Calculated properties

With derived from a search for surface states (r²SCAN), we obtain for trigonal Ba3Mg6Bi5Sb (P31m, #157) a surface-to-bulk band gap ratio (semilocal DFT) of 100 %.